Computed values

When layered hexagonal (held flat) GaN with Li on 4.17% of the cation sites and Hf on 8.33% of the cation sites (stress-free, one quasi-random Ga42Hf4Li2N48 cell) is calculated with DFT-PBEsol (remark: not checked against measurements), the total energy difference with respect to the wurtzite phase is 346.8 meV per formula unit.

We ran r2SCAN+rVV10 on rocksalt-structured AlN with 2.08% of its cation sites taken by Li and 4.17% by Si (fully relaxed Al₄₅Si₂LiN₄₈ supercell, one special quasi-random structure) (remark: this method missed its lab check) and found that its total energy difference with respect to the wurtzite phase is 309.2 meV per formula unit.

When Si-doped rocksalt ZnO with Si on 2.08% of cation sites and charge-compensating cation vacancies on 2.08% (fully relaxed Zn₄₆SiO₄₈ supercell, one special quasi-random structure) is calculated with r2SCAN+rVV10 (remark: this method missed its lab check), the total energy difference with respect to the wurtzite phase is 124.0 meV per formula unit.

We ran DFT (LDA) on ZB AlN containing 16.7% iron (cation basis) (fully relaxed Al₄₀Fe₈N₄₈ supercell, one special quasi-random structure) (remark: not checked against measurements; an electronic state is unsure; a structure wasn't relaxed in its final electronic state) and found that its total energy difference with respect to the wurtzite phase is -43.2 meV per formula unit.

We ran DFT-PBEsol on GaN in the flat-layer P6_3/mmc-type hexagonal structure (planarity imposed), with Be on 8.33% and Zr on 8.33% of cation sites (fully relaxed Ga₄₀Be₄Zr₄N₄₈ supercell, one special quasi-random structure) (remark: not checked against measurements) and found that its total energy difference with respect to the wurtzite phase is 344.3 meV per formula unit.

We ran DFT-r2SCAN on zincblende ZnO with 8.33% Al and 4.17% charge-compensating vacancies on the cation sublattice (fully relaxed Zn₄₂Al₄O₄₈ supercell, one special quasi-random structure) (remark: not checked against measurements) and found that its total energy difference with respect to the wurtzite phase is 22.6 meV per formula unit.

We ran HSE06 on r2SCAN+rVV10 geometries on sphalerite-type GaN with Be and Si occupying 4.17% and 4.17% of the cation sublattice, respectively (fully relaxed Ga₄₄Be₂Si₂N₄₈ supercell, one special quasi-random structure) (remark: not checked against measurements) and found that its total energy difference with respect to the wurtzite phase is 22.5 meV per formula unit.

We ran DFT-PBEsol on rocksalt-structured ZnO with 25% of its cation sites taken by Li and 25% by Ga (fully relaxed Zn₂₄Li₁₂Ga₁₂O₄₈ supercell, one special quasi-random structure) (remark: the same calculation in r2SCAN+rVV10 missed its lab check) and found that its total energy difference with respect to the wurtzite phase is 46.7 meV per formula unit.

We ran DFT-r2SCAN on sphalerite-type GaN with Be and Ge occupying 25% and 25% of the cation sublattice, respectively (fully relaxed Ga₂₄Be₁₂Ge₁₂N₄₈ supercell, one special quasi-random structure) (remark: not checked against measurements) and found that its total energy difference with respect to the wurtzite phase is -4.5 meV per formula unit.

We ran HSE06 on r2SCAN+rVV10 geometries on rocksalt-structured Al₀.₇₅Sc₀.₂₅N with 4.17% of its cation sites taken by Zn and 4.17% by Zr (fully relaxed Al₃₂Sc₁₂Zr₂Zn₂N₄₈ supercell, one special quasi-random structure) (remark: the same calculation in r2SCAN+rVV10 missed its lab check) and found that its total energy difference with respect to the wurtzite phase is 158.6 meV per formula unit.

We ran DFT-r2SCAN on rocksalt-structured AlN with 12.5% of its cation sites taken by Mg and 12.5% by Zr (fully relaxed Al₃₆Mg₆Zr₆N₄₈ supercell, one special quasi-random structure) (remark: the same calculation in r2SCAN+rVV10 missed its lab check) and found that its total energy difference with respect to the wurtzite phase is 275.8 meV per formula unit.

We ran DFT-PBEsol on rocksalt-structured GaN with 12.5% of its cation sites taken by Li and 12.5% by Ta (fully relaxed Ga₃₆Li₆Ta₆N₄₈ supercell, one special quasi-random structure) (remark: the same calculation in r2SCAN+rVV10 missed its lab check) and found that its total energy difference with respect to the wurtzite phase is 349.3 meV per formula unit.

When zinc blende AlN with Be on 16.7% of the cation sites and Si on 16.7% of the cation sites (stress-free, one quasi-random Al32Be8Si8N48 cell) is calculated with DFT-PBEsol (remark: not checked against measurements), the total energy difference with respect to the wurtzite phase is 8.7 meV per formula unit.

We ran DFT-r2SCAN on layered hexagonal (held flat) Al0.67Sc0.33N with Zn on 2.08% of the cation sites and O on 2.08% of the anion sites (stress-free, one quasi-random Al31Sc16ZnN47O cell) (remark: not checked against measurements) and found that its total energy difference with respect to the wurtzite phase is 84.4 meV per formula unit.